Computed values

rhombohedral AgF₂Na [R-3m] by PBE+D3 => effective mass of electrons 0.55 m_e
PbCaZrSnO6 [F-43m] by DFT-PBEsol (remark: doubtful) => effective mass of electrons 0.39 m_e
cubic F₄GaLi [P-43m] by rSCAN => effective mass of electrons 0.72 m_e
tetragonal AsBiRb₆ [P4/mmm], at 3 GPa by DFT-PBEsol => effective mass of electrons 0.11 m_e
hexagonal CaGeHgSe₃ [P-6] by DFT-PBE (remark: doubtful) => effective mass of electrons 1.54 m_e
rock-salt sodium bromide by DFT-PBEsol => effective mass of electrons 0.31 m_e
trigonal LaO₆TaZr [P312] by DFT-PBEsol (remark: doubtful) => effective mass of electrons 1.94 m_e
rhombohedral Al₂BaHfO₆ [R32] by DFT-PBEsol => effective mass of electrons 0.54 m_e
monoclinic GeMg₂O₆Si [Cc] by DFT-PBE => effective mass of electrons 0.44 m_e
rhombohedral C₂SiTi [R3m], +1.6% uniaxial strain along [11-20] by GLLB-SC (remark: doubtful) => effective mass of electrons 0.90 m_e
matlockite-type SrFCl [P4/nmm] by GLLB-SC => effective mass of electrons 0.59 m_e
trigonal GeO₂Zn [P3m1] by rev-vdW-DF2 (remark: doubtful: the gap is so narrow that the bands may be inverted) => effective mass of electrons 0.89 m_e
orthorhombic manganomanganic oxide (Mn₃O₄) [Fdd2], -1.6% uniaxial strain along [001] by DFT-PBEsol => effective mass of electrons 1.43 m_e
rhombohedral Ge₄PbSe₃Te₂ [R3m], +2.4% biaxial strain in the (0001) plane by DFT (LDA) (remark: doubtful: the gap is so narrow that the bands may be inverted) => effective mass of electrons 0.17 m_e
monoclinic Ba₂O₉SrTi₃ [Cm] by DFT (r2SCAN) => effective mass of electrons 0.91 m_e
monoclinic Se₃SiZn [Cm] by rVV10 (remark: doubtful) => effective mass of electrons 0.35 m_e